r²SCAN+D3(BJ) gives CuI2 (P42/nmc) a theoretical bandgap of 0.00 eV.
DFT (LDA) gives Mg1 Mn2 Se4 (Fd-3m) (ferromagnetic) an enthalpy of formation of -0.48 eV per atom.
DFT (PBEsol) gives Al1 B1 N2 (P3m1) (remark: without LO-TO splitting) a highest optical phonon frequency at Γ of 1020 cm^-1.
DFT (PBE) gives Hf4Ti2C3N3 (Pm) (+4.5% shear strain between [001] and [010]) a mean nearest-neighbour (NN) spacing of 2.189 Å, a minimum first-shell coordination distance d_min of C of 2.123 Å and a longest C–X distance (X = first-shell neighbor) of 2.328 Å.
DFT (PBE) predicts that VC (P63/mmc) (started as NiAs type) has a D(E_F) of 0.780 states/eV per atom, an avg. Fermi velocity v_F of 2.673 10⁵ m/s and a total energy with respect to the NaCl-type structure of 238.1 meV atom⁻¹.
DFT (PBEsol) predicts that Cr1 Rh3 (Pm-3m) has a net spin moment of 0.29 Bohr magnetons per atom.
DFT (r2SCAN) gives ordered Hf0.8Zr0.2N (I4/m) a lattice parameter a of 7.157 Å, a length of lattice vector c of 4.529 Å, a volumetric mass density of 12.53 g/cm³, a mean nearest-neighbour (NN) spacing of 2.239 Å, a minimum first-shell coordination distance d_min of N of 2.232 Å and a longest N–X distance (X = first-shell neighbor) of 2.311 Å.
DFT (PBE) predicts that Pd3CuSn4 (P-3m1) (on the lattice of Au3CuSn4) (remark: without LO-TO splitting) has a highest optical phonon frequency at Γ of 185 cm^-1.
PW91 gives In1 Na1 O1 (P4/mmm) an enthalpy of formation of -1.03 eV per atom.
DFT (PBEsol) gives ZrTaSi (Pnma) a mean atomic volume of 17.6 Å3/atom.
PET-OMAD-S+D3(BJ) (machine-learned potential) predicts that HfZrSn2S8 (Pm) has a mean atomic volume of 20.8 Å3/atom.
DFT (LDA) gives Co1 Fe2 Pt1 (Cmcm) (+3% shear deformation between [010] and [100]) a DOS within ~0.2 eV of E_F of 0.874 states/eV per atom, a spin polarization near the Fermi level of -45.85 % and a largest local magnetic moment (spin contribution) of 2.685 μB.
DFT (PBE) gives Ba1 Ge1 Ni2 Sn1 (I4mm) (uniaxial strain ε = +2% along [110]) a lattice parameter a of 4.416 Å, a length of lattice vector c of 11.45 Å, a volumetric mass density of 6.638 g/cm³, a mean nearest-neighbour (NN) spacing of 2.627 Å, a minimum first-shell coordination distance d_min of Ba of 3.470 Å and a longest Ba–X distance (X = first-shell neighbor) of 4.416 Å.
DFT (PBEsol) predicts that high-temperature tetragonal niobium oxyphosphate (+6.75% shear deformation between [001] and [100]) has a theoretical smallest direct gap of 3.453 eV.
DFT (PBEsol) gives C1 Ge1 Si1 Sn1 (P3m1) a lattice parameter a of 3.269 Å, a length of lattice vector c of 22.53 Å, a volumetric mass density of 5.529 g/cm³ and a mean nearest-neighbour (NN) spacing of 2.206 Å.
DFT (PBEsol) predicts that Mn2 Ni5 Pt1 (P4/mmm) has a mean atomic volume of 11.5 Å3/atom.
rev-vdW-DF2 gives Cd4 S2 Se1 Te1 (Pmm2) (pressurized to 1.5 GPa) a longest Se–X distance (X = first-shell neighbor) of 2.776 Å and a (V − V_0)/V_0 of -4.293 %.
DFT (PBEsol) predicts that Fe1 Mn1 Ni2 (Pmmm) ((001) biaxial strain, ε = +1%) has a net spin moment of 0.00 Bohr magnetons per atom.
DFT (PBE) gives Hf1 Nb2 O8 Zr1 (P2/m) (uniaxial strain ε = +3% along [010]) a longest Nb–X distance (X = first-shell neighbor) of 2.207 Å and an average lateral strain of -1.089 %.
RPBE predicts that In2 S2 Se1 (Cc) ((001) biaxial strain, ε = -4.5%) has a theoretical smallest direct gap of 0.443 eV.
PET-OMAD-S+D3(BJ) (machine-learned potential) predicts that Bi2 Sb1 Te3 (P3m1) ((0001) biaxial strain, ε = +1%) has a mean atomic volume of 31.0 Å3/atom.
LAK predicts that Sn2WSiO8 (R3m) has a theoretical smallest direct gap of 2.683 eV.
DFT (r2SCAN) gives TaWMo2 (P2/m) a mean atomic volume of 16.2 Å3/atom.
DFT (PBEsol) predicts that TaNbSb2 (Imm2) has a bulk modulus B of 143 GPa.